PBEsol predicts that CuInS2 (space group P3m1) has an energy relative to the I-42d phase of 74.86 meV per atom.

LDA gives AgAlSe2 (space group P3m1) (remark: doubtful: it includes the strain energy of another functional's geometry) an energy relative to the I-42d phase of 48.83 meV per atom.

PBEsol predicts that CuAu-ordered CuInTe2 (space group P-4m2) has an energy relative to the I-42d phase of 4.11 meV per atom.

HSE06 gives AgInTe2 (space group R3m) (remark: doubtful: it includes the strain energy of another functional's geometry) an energy relative to the I-42d phase of 70.35 meV per atom.

MS1 gives SiSe2 (space group Pa-3) (remark: doubtful: it includes the strain energy of another functional's geometry) an energy relative to the I-42d phase of 546.5 meV per atom.

LAK gives AgGaSe2 (space group Pmn21) (remark: doubtful: it includes the strain energy of another functional's geometry) an energy relative to the I-42d phase of 95.31 meV per atom.

r2SCAN gives BeZnS2 (space group Pmn21) an energy relative to the I-42d phase of 11.88 meV per atom.

PET-MAD-S 1.6 (machine-learned potential) predicts that ZnGeAs2 (space group R3m) has an energy relative to the I-42d phase of 55.04 meV per atom.

PET-OMat-S+D3(BJ) (machine-learned potential) gives CdI2-type SiS2 (space group P-3m1) an energy relative to the I-42d phase of 31.20 meV per atom.

r2SCAN+rVV10 gives 1T-GeS2 (space group P-3m1) an energy relative to the I-42d phase of 114.4 meV per atom.

PBEsol predicts that ordered HgS0.5Se0.5 (space group P-4m2) has an energy relative to the I-42d phase of 3.26 meV per atom.